DFT results

orthorhombic Na2BeO2 (Ibam, No. 72), compare: mixture
functional: PBEsol against the same mixture relaxed again
PBEsol decomposition energy ΔE_decomp (compound minus competing-phase mixture): -14 meV per atom

monoclinic Ta2NiH3 (Cc, No. 9), compare: mixture
functional: PBEsol against the same mixture relaxed again
PBEsol decomposition energy ΔE_decomp (compound minus competing-phase mixture): 5 meV per atom